Si₃₅.₁Ca₈.₂O₁₃N₄₃.₆ glass by r²SCAN (remark: a learned potential made the glass) → static dielectric constant 9.667
Si-Al-Ti-O glass (cation ratio Si:Al:Ti = 69:16:15) by r2SCAN+rVV10 (remark: a learned potential made the glass) → Cahill-Pohl minimum thermal conductivity at 300 K 1.0 W/(m K), Cahill-Pohl minimum thermal conductivity at high temperature 1.2 W/(m K), longitudinal speed of sound 5.73 km/s, transverse speed of sound 3.37 km/s
Si-Ba-O glass (cation ratio Si:Ba = 66:34) by r2SCAN+rVV10 (remark: a learned potential made the glass; this method failed its lab check; its conductivities tend to be low) → Allen-Feldman thermal conductivity at 300 K 0.538 W/(m K), thermal diffusivity at 300 K 0.304 mm²/s
Ti-Si-Ta-O glass (cation ratio Ti:Si:Ta = 51:35:14) by r2SCAN+rVV10 (remark: a learned potential made the glass) → harmonic heat capacity (500 K) 0.694 J/(g K), harmonic heat capacity (600 K) 0.728 J/(g K)
glassy TaCu by r²SCAN (remark: a learned potential made the glass; some cells are partly ordered; not converged) → thermopower at 300 K 1.0 μV/K
Al₃₀.₆La₁₁.₃O₄₈.₂N₉.₉ glass by r2SCAN+rVV10 (remark: a learned potential made the glass) → density 4.25 g/cm³
Si-Y-Sr-Ti-O glass (cation ratio Si:Y:Sr:Ti = 38:33:20:9) by r²SCAN (remark: a learned potential made the glass) → calculated gap with tail states 3.539 eV
germanium-tellurium-selenium-sulfur glass (24 at.% Ge, 27 at.% Te, 29 at.% Se and 20 at.% S) by r2SCAN with HSE06's shift (remark: a learned potential made the glass; this method failed a lab check: Tauc gap, between like materials) → calculated Tauc gap 1.155 eV
Si₂₇.₉Y₁₂.₅O₂₉.₈N₂₉.₈ glass by r2SCAN+rVV10 (remark: a learned potential made the glass; this method failed its lab check; its conductivities tend to be low) → Allen-Feldman thermal conductivity (100 K) 0.390 W/(m K), Allen-Feldman thermal conductivity (150 K) 0.563 W/(m K), Allen-Feldman thermal conductivity (200 K) 0.690 W/(m K), Allen-Feldman thermal conductivity (250 K) 0.784 W/(m K), Allen-Feldman thermal conductivity (400 K) 0.949 W/(m K), Allen-Feldman thermal conductivity (500 K) 1.01 W/(m K)
Al/Ti-doped HfO₂ glass (12 cation % Al and 11 cation % Ti) by r2SCAN+rVV10 (remark: a learned potential made the glass; this method failed its lab check; its conductivities tend to be low) → Allen-Feldman thermal conductivity at 300 K 0.851 W/(m K), thermal diffusivity at 300 K 0.333 mm²/s
SiC₉ glass (2.062 g/cm3) by r2SCAN+rVV10 (remark: a learned potential made the glass; this method failed its lab check; its conductivities tend to be low) → Allen-Feldman thermal conductivity (100 K) 0.434 W/(m K), Allen-Feldman thermal conductivity (150 K) 0.733 W/(m K), Allen-Feldman thermal conductivity (200 K) 1.00 W/(m K), Allen-Feldman thermal conductivity (250 K) 1.23 W/(m K), Allen-Feldman thermal conductivity (400 K) 1.68 W/(m K), Allen-Feldman thermal conductivity (500 K) 1.86 W/(m K)
amorphous Sb55As9Se19Te17 by r2SCAN+rVV10 (remark: a learned potential made the glass) → density 5.742 g/cm³, Young's modulus 23.125 GPa, mean coordination 2.813, mean bond length 2.794 Å, formation energy 0.007 eV/atom
germanium-tellurium-selenium glass (44 at.% Ge, 28 at.% Te and 28 at.% Se) by r2SCAN+rVV10 (remark: a learned potential made the glass) → harmonic heat capacity (100 K) 0.207 J/(g K), harmonic heat capacity (150 K) 0.240 J/(g K), harmonic heat capacity (200 K) 0.255 J/(g K), harmonic heat capacity (250 K) 0.262 J/(g K), harmonic heat capacity (300 K) 0.267 J/(g K), harmonic heat capacity (400 K) 0.272 J/(g K)
SiN₀.₅₆₂ glass (2.362 g/cm3) by r2SCAN+rVV10 (remark: a learned potential made the glass; this method failed its lab check; its conductivities tend to be low) → Allen-Feldman thermal conductivity (600 K) 0.953 W/(m K)
amorphous Co61B31Si8 by r²SCAN (remark: a learned potential made the glass) → density 7.583 g/cm³, mean coordination 11.51, mean bond length 2.328 Å, formation energy -0.069 eV/atom
amorphous Bi39Ta37Zr24 oxide by r2SCAN+rVV10 (remark: a learned potential made the glass) → mean Born charge (Bi) 4.37 e, mean Born charge (O) -2.62 e, mean Born charge (Ta) 5.93 e, mean Born charge (Zr) 5.35 e